Computed values

Crystal	Symmetry	Case	Method	Remark	²⁷Al isotropic hyperfine coupling constant [MHz]	²⁷Al anisotropic hyperfine constant b (A∥ = a + 2b) [MHz]
wurtzite AlN	P63mc	vacancy of N, charge +2, spin 1/2, about C3v symmetry, nucleus: Al with 4 N at 1.88 to 1.89 Å, 3.14 Å from the atom with the most spin	PBEsol on HSE06 geometries	the isotropic part lacks core polarization	10.9	0.46
sapphire (alumina)	-	Ge$_{Al}$–V$_{O}$ center, charge -2, spin 1/2, about C1 symmetry, nucleus: Al with 5 O at 1.84 to 2.03 Å, 2.68 Å from the atom with the most spin	DD-PBE0 on HSE06 geometries	the isotropic part lacks core polarization	66.4	5.46